Simulation summary

Task: estimate the r2SCAN result for InAs2Se2 (R-3m) (spin-orbit: if heavy).
Answer: r2SCAN logarithmically averaged phonon energy ħω_log, with the spin-orbit coupling correction if any 6.6 meV, intrinsic London penetration depth from r²SCAN, with any correction for spin-orbit coupling 71 nm, r2SCAN superconducting coherence length in the clean limit, including any spin-orbit correction 345 nm, relative width of the superconducting gap distribution on the Fermi surface in r2SCAN, with any spin-orbit coupling correction 51 % and λ_ep⟨(ħω)²⟩ in r²SCAN, including any correction for spin–orbit coupling 97 meV²

Q: What does r2SCAN give for CrRu3B8 (P-6m2) (spin-orbit: if heavy)?
A: The r2SCAN logarithmically averaged phonon energy ħω_log, with the spin-orbit coupling correction if any is 37.1 meV and the λ_ep⟨(ħω)²⟩ in r²SCAN, including any correction for spin–orbit coupling is 613 meV².

Q: What does r2SCAN give for ZrNbN (P4/mmm) (spin-orbit: if heavy)?
A: The r2SCAN logarithmically averaged phonon energy ħω_log, with the spin-orbit coupling correction if any is 20.0 meV, the intrinsic London penetration depth from r²SCAN, with any correction for spin-orbit coupling is 48 nm, the r2SCAN superconducting coherence length in the clean limit, including any spin-orbit correction is 94 nm, the relative width of the superconducting gap distribution on the Fermi surface in r2SCAN, with any spin-orbit coupling correction is 45 % and the λ_ep⟨(ħω)²⟩ in r²SCAN, including any correction for spin–orbit coupling is 484 meV².

Q: What does r2SCAN give for CaC7 (Cmmm) (spin-orbit: if heavy)?
A: The r2SCAN logarithmically averaged phonon energy ħω_log, with the spin-orbit coupling correction if any is 26.8 meV, the intrinsic London penetration depth from r²SCAN, with any correction for spin-orbit coupling is 52 nm, the r2SCAN superconducting coherence length in the clean limit, including any spin-orbit correction is 27 nm, the relative width of the superconducting gap distribution on the Fermi surface in r2SCAN, with any spin-orbit coupling correction is 67 % and the λ_ep⟨(ħω)²⟩ in r²SCAN, including any correction for spin–orbit coupling is 5128 meV².

Task: estimate the r2SCAN result for V3SiC (Cmcm) (spin-orbit: if heavy).
Answer: r2SCAN logarithmically averaged phonon energy ħω_log, with the spin-orbit coupling correction if any 29.0 meV, intrinsic London penetration depth from r²SCAN, with any correction for spin-orbit coupling 75 nm, r2SCAN superconducting coherence length in the clean limit, including any spin-orbit correction 323 nm and λ_ep⟨(ħω)²⟩ in r²SCAN, including any correction for spin–orbit coupling 578 meV²

Task: estimate the r2SCAN result for V6GeAs (Pm-3) (spin-orbit: if heavy).
Answer: r2SCAN logarithmically averaged phonon energy ħω_log, with the spin-orbit coupling correction if any 24.7 meV, intrinsic London penetration depth from r²SCAN, with any correction for spin-orbit coupling 83 nm, r2SCAN superconducting coherence length in the clean limit, including any spin-orbit correction 12 nm, relative width of the superconducting gap distribution on the Fermi surface in r2SCAN, with any spin-orbit coupling correction 45 % and λ_ep⟨(ħω)²⟩ in r²SCAN, including any correction for spin–orbit coupling 658 meV²

Task: estimate the r2SCAN result for Zr3Zn (P4/nmm) (spin-orbit: if heavy).
Answer: r2SCAN logarithmically averaged phonon energy ħω_log, with the spin-orbit coupling correction if any 11.7 meV, intrinsic London penetration depth from r²SCAN, with any correction for spin-orbit coupling 67 nm, r2SCAN superconducting coherence length in the clean limit, including any spin-orbit correction 60 nm, relative width of the superconducting gap distribution on the Fermi surface in r2SCAN, with any spin-orbit coupling correction 30 % and λ_ep⟨(ħω)²⟩ in r²SCAN, including any correction for spin–orbit coupling 159 meV²

Q: What does r2SCAN give for Zr3Al2 (P42/mnm) (spin-orbit: if heavy)?
A: The r2SCAN logarithmically averaged phonon energy ħω_log, with the spin-orbit coupling correction if any is 12.4 meV, the intrinsic London penetration depth from r²SCAN, with any correction for spin-orbit coupling is 101 nm, the r2SCAN superconducting coherence length in the clean limit, including any spin-orbit correction is 18 nm, the relative width of the superconducting gap distribution on the Fermi surface in r2SCAN, with any spin-orbit coupling correction is 68 % and the λ_ep⟨(ħω)²⟩ in r²SCAN, including any correction for spin–orbit coupling is 236 meV².